Simulation summary

[r2SCAN+rVV10] monoclinic (P21/c) Hf0.5Zr0.5O2 with K on 6.25% of the cation sites and compensating vacancies on 4.69% of the O sites, stress-free, one quasi-random Hf15Zr15K2O61 cell: ⟨Z*⟩ of K = 1.26 e, ⟨Z*⟩ of Hf = 5.09 e, ⟨Z*⟩ of Zr = 5.16 e, ⟨Z*⟩ of O = -2.56 e